## 4H-SmScO3, P31c structure at its equilibrium lattice parameters
r²SCAN+rVV10 results
remark: not checked against measurements; the 4H hexagonal cell's phonons weren't tested
mean bond length of Sm: 2.362 Å
effective coordination number of Sm: 5.8
mean bond length of Sc: 2.101 Å
effective coordination number of Sc: 5.8

## otherwise H-covered 4H-SiC(0001) with bilayer steps, reaction CH3Cl(g) → CH3* + Cl* (dissociative adsorption; CH3 goes to the C atom and Cl to the Si atom) at an atom of a step's edge and a top atom bonded to it (bare C and bare Si), 2.62 nm² cell
transition-state theory on r²SCAN+rVV10 results
remark: this method missed its lab check on barriers
log10 of the rate of crossing the barrier in s⁻¹ (from the gas at 1 Torr, per free site, 1100 °C): 3.8
log10 of the rate of crossing the barrier in s⁻¹ (from the gas at 1 Torr, per free site, 1350 °C): 3.9
log10 of the rate of crossing the barrier in s⁻¹ (from the gas at 1 Torr, per free site, 1600 °C): 4.0
log10 of the rate constant of crossing the barrier in s⁻¹ (from the adsorbed state, 1100 °C): 11.4
log10 of the rate constant of crossing the barrier in s⁻¹ (from the adsorbed state, 1350 °C): 11.8
log10 of the rate constant of crossing the barrier in s⁻¹ (from the adsorbed state, 1600 °C): 12.1

## β-Si3N4(10-10) with 4.5 NH2 and 4.5 NH per nm², etch step (*N)3Si(NH2) + HF(g) + HF(g) → (*N)2SiF(NH2) + *NH + HF(g) (HF breaking the Si-N back bond, with a second HF as the proton's relay), 1.32 nm² cell
rev-vdW-DF2//r²SCAN+rVV10 results
remark: not checked against measurements
reaction energy (from the separated reactants to the separated products): -0.40 eV
reaction energy (from the separated reactants to the separated products, at the best site found): -0.77 eV
reaction energy (from the separated reactants to the adsorbed products, before desorption): -1.31 eV

## CrB-type HfAl
r²SCAN + spin-orbit coupling + Boltzmann transport results
remark: the same calculation in r2SCAN missed its lab check
electron mean free path at 295 K, as ρλ over the phonon-limited resistivity (along a): 4.78 nm
electron mean free path at 295 K, as ρλ over the phonon-limited resistivity (along b): 5.15 nm
electron mean free path at 295 K, as ρλ over the phonon-limited resistivity (along c): 5.71 nm
current-weighted electron mean free path at 295 K (along a): 5.50 nm
current-weighted electron mean free path at 295 K (along b): 5.22 nm
current-weighted electron mean free path at 295 K (along c): 6.07 nm

## gas-phase ion-pair formation e⁻ + SiF4(PMe3) → SiF3(PMe3)⁺ + F⁻ + e⁻
PBE0-D3(BJ)//ωB97X-D3(BJ) results
remark: not checked against measurements
thermochemical threshold energy at 0 K: 7.97 eV

## gaseous Ru(CO)(PMe3), name: carbonyl(trimethylphosphine)ruthenium
B2GP-PLYP-D3(BJ)//ωB97X-D3(BJ) results
remark: not checked against measurements; a ground state's spin is unsure
vertical ionization energy: 6.36 eV
adiabatic ionization energy: 6.22 eV
adiabatic electron affinity: 0.78 eV

## TiBr surface species on an Al3Ti(110) slab with aluminum termination
RPBE//rev-vdW-DF2 results
remark: the same calculation in rev-vdW-DF2 missed its lab check; the program warned about an electronic state
formation energy (against Ti(s), HBr(g) and H2(g)): -1.57 eV

## SiMe4 adsorbed on hydroxylated anatase TiO2(001), with 4.7 terminal OH per nm², molecular adsorption, coverage 0.78 nm⁻²
ωB97M-V//r²SCAN+rVV10 results
remark: not checked against measurements; the real surface's reconstruction is left out
adsorption energy (negative if bound): -0.48 eV